First-principles data

We ran r²SCAN on HfPSbZr (space group P-3m1, trigonal) and found that its atomic volume is 20.9 Å^3/atom.
We ran r²SCAN on CoPdY2 (space group P4/mmm, tetragonal) and found that its formation energy from the elements is -0.51 eV per atom.
We ran r²SCAN on Mo3PtN (space group Pm-3m) and found that its number of electrons in occupied 4d states per Mo atom is 5.0, its band center ε_4d − E_F of occupied Mo states is -2.91 eV, its number of electrons in occupied 5d states per Pt atom is 8.8, its band center ε_5d − E_F of occupied Pt states is -3.85 eV, its number of electrons in occupied 2p states per N atom is 4.0 and its band center ε_2p − E_F of occupied N states is -6.90 eV.
When Bi4Ca12N3Se (space group Im-3m, cubic) is calculated with r²SCAN+rVV10, the atomic volume is 25.1 Å^3/atom.
We ran r²SCAN on Al3Y2Zn5 (space group Ibam, orthorhombic) and found that its plasma frequency is 5.28 eV, its Fermi velocity v_F (rms) is 8.13 ×10⁵ m/s, its ρ·λ is 15.1 ×10⁻¹⁶ Ω m², its minimum plasma energy ħω_p is 5.06 eV, its maximum plasma frequency is 5.58 eV and its product of resistivity and electron mean free path along the most favourable axis is 13.0 ×10⁻¹⁶ Ω m².
We ran r²SCAN shifted to the HSE06 gap on CsF4Nd (space group P4/mmm, tetragonal) and found that its real part of the refractive index at 589 nm with the electric field perpendicular to c is 1.54 and its refractive index for 589 nm light polarised parallel to the c-axis is 1.52.
When InLa12Rh6 (space group Im-3, cubic) is calculated with r²SCAN, the colour parameter L* is 78, the a* coordinate in CIELAB color space is 1, the CIE b* is 5 and the C* is 5.
We ran r²SCAN on Ag2AlZn (space group Pmm2, orthorhombic) and found that its unscreened Drude plasma frequency ħω_p is 7.96 eV, its unscreened plasma energy (minimum over polarisation directions) is 7.22 eV, its energy of the lowest-lying plasmon is 9.04 eV, its localised surface plasmon Q factor (−ε_1/ε_2) for 633 nm light is 1.1, its opaque-surface solar absorptance α_sol is 22 % and its T_vis of a 10 nm film is 23 %.
When Au2Fe3 (space group I4/mmm, tetragonal) is calculated with r²SCAN, the formation energy from the elements is 0.03 eV per atom.
When Mn3Na4Se8Ti (space group R-3m, rhombohedral) is calculated with r²SCAN, the formation energy from the elements is -1.13 eV per atom.
When Bi2In5 (space group C2/m, monoclinic) is calculated with r²SCAN+rVV10, the electronic density of states at the Fermi level N(E_F) is 0.44 per eV per atom.
When Ca2Pd2Sr (space group P4/mbm, tetragonal) is calculated with r²SCAN, the formation energy from the elements is -0.53 eV per atom.
We ran r²SCAN on CaLa2Y6 (space group P-1, triclinic) and found that its number of electrons in occupied 5d states per La atom is 2.5, its band center ε_5d − E_F of occupied La states is -1.02 eV, its number of electrons in occupied 4f states per La atom is 0.1, its band center ε_4f − E_F of occupied La states is -0.59 eV, its number of electrons in occupied 4d states per Y atom is 2.0 and its band center ε_4d − E_F of occupied Y states is -0.88 eV.
We ran r²SCAN on BaCu2GeS4 (space group I-42m, tetragonal) and found that its number of electrons in occupied 5p states per Ba atom is 6.0, its mean energy of the filled barium 5p states measured from the valence band edge is -12.88 eV, its number of electrons in occupied 3d states per Cu atom is 9.8, its mean energy of the filled copper 3d states measured from the valence band edge is -1.81 eV, its number of electrons in occupied 4s states per Ge atom is 1.2 and its mean energy of the filled germanium 4s states measured from the valence band edge is -11.05 eV.
When NiPt6W (space group I4/mmm, tetragonal) is calculated with r²SCAN, the bulk modulus K is 271 GPa.
When CeCl8InK2 (space group P2/m, monoclinic) is calculated with r²SCAN+U, the distance to the convex hull is 68 meV/atom and the density is 2.68 g cm⁻³.